First-principles data

Task: estimate the DFT (LDA) result for the (11-20) surface of Ti2TaCu6 (P6/mmm) (10.9 Å film).
Answer: computed band gap E_g 0.00 eV

Task: estimate the r2SCAN+SOC result for selenium incorporated on the arsenic sublattice in Nb5TaAsP5 (P1, #1) (1 in every 4 substituted) (remark: doubtful: it includes the strain energy of another functional's geometry).
Answer: ΔE_sub -0.20 eV

Q: What does DFT-r2SCAN give for mercury incorporated on the lithium sublattice in Li3Mg (Pm-3m, #221) (1 in every 24 substituted)?
A: The mean density of states in a window of roughly ±0.4 eV centred on E_F is 0.384 states/eV per atom.

Q: What does DFT-r2SCAN give for a neutral As vacancy (site 1 of 3) in In3Al2As5 (C2/m) (30-atom cell)?
A: The mean density of states in a window of roughly ±0.4 eV centred on E_F is 0.311 states/eV per atom.

Task: estimate the DFT-PBEsol result for AlHf2N MAX phase (10-10) (13.7 Å thick film).
Answer: workfunction 3.89 eV

Task: estimate the DFT-HSE06 result for indium incorporated on the aluminum sublattice in AlHg2CuSe4 (I-4, #82) (1 in every 4 substituted).
Answer: computed largest spacing between adjacent energy levels near the Fermi level 0.719 eV and computed occupied-unoccupied gap 0.719 eV

Task: estimate the r2SCAN+SOC result for Al2La8Ge (C2/m, #12) (remark: doubtful: it includes the strain energy of another functional's geometry).
Answer: formation enthalpy -0.34 eV/atom

Task: estimate the DFT-PBEsol result for FrMnBr3 (P63/mmc) (remark: not the ground state).
Answer: computed largest spacing between adjacent energy levels near the Fermi level 0.897 eV and computed occupied-unoccupied gap 0.897 eV

Task: estimate the DFT (LDA) result for a two-dimensional crystal of Sb2STe2 (Pm, #6) (1-layer slab) (remark: doubtful: it includes the strain energy of another functional's geometry).
Answer: formation enthalpy -0.11 eV/atom

Q: What does GAM give for Al6Pd5 (C2/m, #12)?
A: The mean density of states in a window of roughly ±0.4 eV centred on E_F is 0.330 states/eV per atom.

Task: estimate the DFT-PBEsol result for a neutral As vacancy in MgRh6SiAs3 (P-6m2) (33-atom cell).
Answer: mean density of states in a window of roughly ±0.4 eV centred on E_F 0.482 states/eV per atom

Q: What does DFT-r2SCAN give for vanadium(IV) oxide (Cmcm, #63)?
A: The mean density of states in a window of roughly ±0.4 eV centred on E_F is 0.409 states/eV per atom, the spin polarisation in the vicinity of the Fermi level is 99.94 % and the maximum atom-resolved spin moment is 1.754 μB.